Computed values

| Crystal | Space group | Functional | Result |
|---|---|---|---|
| LuRhPtAu | Pmmm | PET-MAD-S 1.6 (machine-learned potential) | shear modulus (Hill average) 69.11 GPa; Young's modulus (Hill average) 181.5 GPa; Poisson's ratio (Hill average) 0.313; longitudinal speed of sound in a polycrystal 3.917 km/s; transverse speed of sound in a polycrystal 2.044 km/s; elastic Debye temperature 265.8 K |
| NaCaYF6 | #143 | DFT (PBEsol) | shear modulus (Hill average) 45.62 GPa; Young's modulus (Hill average) 116.1 GPa; elastic constant C11 140.2 GPa; elastic constant C12 52.38 GPa; elastic constant C13 57.11 GPa |
| Li2InGaTe4 | #82 | MACE-MPA-0 (machine-learned potential) | shear modulus (Hill average) 12.05 GPa; Young's modulus (Hill average) 31.24 GPa; elastic constant C11 34.01 GPa; elastic constant C12 18.68 GPa; elastic constant C13 22.17 GPa; elastic constant C33 38.05 GPa |
| La2PdGe | #38 | PET-MAD-S 1.6 (machine-learned potential) | shear modulus (Hill average) 20.35 GPa; Young's modulus (Hill average) 54.21 GPa; Poisson's ratio (Hill average) 0.332; longitudinal speed of sound in a polycrystal 3.372 km/s; transverse speed of sound in a polycrystal 1.691 km/s; elastic Debye temperature 189.1 K |
| SrCdSn2P4 | #82 | PET-OMat-S (machine-learned potential) | shear modulus (Hill average) 10.53 GPa; Young's modulus (Hill average) 29.16 GPa; elastic constant C11 69.88 GPa; elastic constant C12 41.30 GPa; elastic constant C13 39.90 GPa; elastic constant C33 37.69 GPa |
| SrCaHg2Sn2 | P3m1 | PET-OMAD-S (machine-learned potential) | shear modulus (Hill average) 27.46 GPa; Young's modulus (Hill average) 68.51 GPa; elastic constant C11 90.33 GPa; elastic constant C12 43.58 GPa; elastic constant C13 23.95 GPa; elastic constant C33 59.40 GPa |
| Ba2SeH2 | #139 | DFT-LDA | shear modulus (Hill average) 20.99 GPa; Young's modulus (Hill average) 53.95 GPa; elastic constant C11 87.60 GPa; elastic constant C12 17.68 GPa; elastic constant C13 25.62 GPa |
| Mg2SiTeSe3 | Cm | DFT (PBEsol) | shear modulus (Hill average) 10.24 GPa; Young's modulus (Hill average) 27.29 GPa; highest zone-centre vibration of the computed cell 421.3 cm⁻¹; energy of mixing from Mg2SiSe4 and Mg2SiTe4 in the I-42m structure 6.365 meV/atom; Poisson's ratio (Hill average) 0.332; longitudinal speed of sound in a polycrystal 3.310 km/s |